Simulation summary

At the GGA-PBE level, hexagonal Au1 Ga1 Mg1 (No. 189) shows an electronic DOS in a window of about ±0.4 eV centered on the Fermi energy of 0.290 states/eV per atom.
At the GGA-PBE level, trigonal As1 Ga1 In1 Sb1 (No. 156) shows an electronic DOS in a window of about ±0.4 eV centered on the Fermi energy of 0.119 states/eV per atom.
According to PBE+D3(BJ), a substitutional In impurity at the Si site (In_{Si}) in alpha-ThSi2-type LaSi2 (No. 141) (1 of 20 replaced) has an electronic DOS in a window of about ±0.4 eV centered on the Fermi energy of 0.435 states/eV per atom.
At the GGA-PBEsol level, tetragonal Ge1 Si1 W1 (No. 123) shows an electronic DOS in a window of about ±0.4 eV centered on the Fermi energy of 0.204 states/eV per atom.